Calculated properties

We ran DFT (r2SCAN) on Co in place of Ru at the Σ = 9 (221) symmetric tilt grain boundary (tilt axis [11̄0]) in CsCl-type RuAl (solute swapped for a Ru atom 2.9 Å from the plane of the boundary, one per 0.80 nm² of boundary area) (remark: not checked against measurements) and found that its ΔE_seg from a substitutional site in bulk RuAl (negative = attractive) is -0.18 eV. When Cl substituting for Ru at the coincidence interface of RuAl(110) with O-terminated α-quartz SiO2(0001) (one solute atom per 1.26 nm², matched at 10:6 surface cells, rotated by 0°, SiO2 strained by 1.1% and -1%) is calculated with RPBE (remark: not checked against measurements; an idealized interface, with no sites tried inside the SiO2; the partner has distorted; the host has moments that may be an artifact; the interface was relaxed in a higher electronic state; the solute relaxes over 1 Å off that site), the energy of the solute at its most stable segregation site minus that on a substitutional site in bulk RuAl is -4.84 eV.